Calculated properties

Compound  Space group  Case  Theory  Remark  Calculated widest gap near the Fermi level [eV]  Calculated gap between filled and empty levels [eV]  lab value
Cd3SeTe2  Cm  -  PBE  -  0.440  0.440  -
elemental selenium (Se)  P3$_1$21, No. 152  neutral native selenium interstitial (Se$_{i}$), 27-atom host supercell  PBEsol0  -  1.196  1.196  undoped Se (P3121): band gap 1.8 eV (0 K)
Ga$_4$TeSe$_3$  P3m1, No. 156  -  HSE06@PBE  -  1.222  1.222  -
InGaPAs  P3m1  Pb substituting for In, 1 in 9  HSE03  doubtful: the step to a band edge, which was taken from another method's bands, may not hold here  0.595  0.000  -